Calculated properties

Q: What does DFT-r2SCAN give for tetragonal La₂Mg₂Ru (I4/mmm)?
A: The mean Bader charge (La) is 1.02 e, the mean Bader charge (Mg) is -0.23 e and the mean Bader charge (Ru) is -1.57 e.

Q: What does r2SCAN+U give for LaMn3Ti4O12 (Im-3)?
A: The mean Bader charge (La) is 2.13 e, the mean Bader charge (Mn) is 1.55 e, the mean Bader charge (Ti) is 2.30 e and the mean Bader charge (O) is -1.33 e.

Q: What does DFT-r2SCAN give for orthorhombic NiPdB (Fdd2)?
A: The mean Bader charge (Ni) is 0.15 e, the mean Bader charge (Pd) is -0.08 e and the mean Bader charge (B) is -0.07 e.

Task: estimate the r2SCAN+rVV10 result for orthorhombic RbCe₂AgSe₄ (Cmcm).
Answer: mean Bader charge (Rb) 0.81 e, mean Bader charge (Ag) 0.17 e, mean Bader charge (Ce) 1.80 e and mean Bader charge (Se) -1.15 e

Q: What does r2SCAN+rVV10 give for monoclinic SrSbF (P2₁/m)?
A: The mean Bader charge (Sr) is 1.58 e, the mean Bader charge (Sb) is -0.70 e and the mean Bader charge (F) is -0.88 e.

Task: estimate the DFT-r2SCAN result for orthorhombic Ni₂Ge (dinickel germanide) (Pmmn).
Answer: mean Bader charge (Ni) -0.04 e and mean Bader charge (Ge) 0.08 e

Task: estimate the DFT-r2SCAN result for Sr4Zn3Si (Pmm2).
Answer: mean Bader charge (Sr) 1.26 e, mean Bader charge (Zn) -1.12 e and mean Bader charge (Si) -1.69 e

Q: What does DFT-r2SCAN give for tetragonal Ta₂Ru₃ (I4/mmm)?
A: The mean Bader charge (Ta) is 1.37 e and the mean Bader charge (Ru) is -0.91 e.

Q: What does DFT-r2SCAN give for orthorhombic Fe₅Ir₆Ga (Cmmm)?
A: The mean Bader charge (Fe) is 0.85 e, the mean Bader charge (Ir) is -0.85 e and the mean Bader charge (Ga) is 0.82 e.

Task: estimate the DFT-r2SCAN result for monoclinic Cs₅Rb₂Au₅ (C2/m).
Answer: mean Bader charge (Cs) 0.70 e, mean Bader charge (Rb) 0.70 e and mean Bader charge (Au) -0.98 e

Task: estimate the DFT-r2SCAN result for Fr4CuSi2O7 (P-1).
Answer: mean Bader charge (Fr) 0.87 e, mean Bader charge (Cu) 1.05 e, mean Bader charge (Si) 3.29 e and mean Bader charge (O) -1.59 e

Q: What does DFT-r2SCAN give for hexagonal KZnSeF (P6₃mc)?
A: The mean Bader charge (K) is 0.86 e, the mean Bader charge (Zn) is 0.95 e, the mean Bader charge (Se) is -0.99 e and the mean Bader charge (F) is -0.83 e.

Task: estimate the DFT-r2SCAN result for monoclinic Mg₃Zn₃Ga (C2/m).
Answer: mean Bader charge (Mg) 1.51 e, mean Bader charge (Zn) -1.12 e and mean Bader charge (Ga) -1.17 e

Task: estimate the r2SCAN+rVV10 result for C10H12CdN4O4 (P-1).
Answer: mean Bader charge (Cd) 1.39 e, mean Bader charge (C) 0.52 e, mean Bader charge (O) -1.28 e, mean Bader charge (N) -0.82 e and mean Bader charge (H) 0.15 e

Q: What does r2SCAN+U+rVV10 give for monoclinic CuAuF₅ (C2/c)?
A: The mean Bader charge (Cu) is 1.46 e, the mean Bader charge (Au) is 1.57 e and the mean Bader charge (F) is -0.61 e.

Task: estimate the DFT-r2SCAN result for tetragonal Sr₂Pt₃AuGa₄ (P-4m2).
Answer: mean Bader charge (Sr) 1.45 e, mean Bader charge (Pt) -1.31 e, mean Bader charge (Au) -0.83 e and mean Bader charge (Ga) 0.46 e

Task: estimate the DFT-r2SCAN result for LaPdPt2 (R-3m).
Answer: mean Bader charge (La) 1.62 e, mean Bader charge (Pd) -0.29 e and mean Bader charge (Pt) -0.66 e

Task: estimate the DFT-r2SCAN result for orthorhombic Nb₃VB₇ (Cmcm).
Answer: mean Bader charge (Nb) 1.38 e, mean Bader charge (V) 1.13 e and mean Bader charge (B) -0.75 e

Q: What does r2SCAN+rVV10 give for monoclinic K₃La₂BiS₆ (C2/m)?
A: The mean Bader charge (K) is 0.81 e, the mean Bader charge (La) is 1.92 e, the mean Bader charge (Bi) is 1.38 e and the mean Bader charge (S) is -1.27 e.

Q: What does DFT-r2SCAN give for orthorhombic Mg₃Ag₅ (Cmmm)?
A: The mean Bader charge (Mg) is 1.56 e and the mean Bader charge (Ag) is -0.93 e.

Task: estimate the DFT-r2SCAN result for orthorhombic K₃LiAs₂O₇ (C222₁).
Answer: mean Bader charge (K) 0.87 e, mean Bader charge (Li) 0.90 e, mean Bader charge (As) 2.76 e and mean Bader charge (O) -1.29 e

Task: estimate the r2SCAN+U result for monoclinic V₂F₇ (P2₁).
Answer: mean Bader charge (V) 2.28 e and mean Bader charge (F) -0.65 e

Q: What does DFT-r2SCAN give for tetragonal Y₂Au₃ZnAl₄ (P-4m2)?
A: The mean Bader charge (Y) is 1.75 e, the mean Bader charge (Au) is -2.95 e, the mean Bader charge (Zn) is -0.78 e and the mean Bader charge (Al) is 1.53 e.

Q: What does r2SCAN+rVV10 give for monoclinic C₁₇H₁₁IN₆ (Cc)?
A: The mean Bader charge (C) is 0.42 e, the mean Bader charge (H) is 0.10 e, the mean Bader charge (N) is -1.25 e and the mean Bader charge (I) is -0.71 e.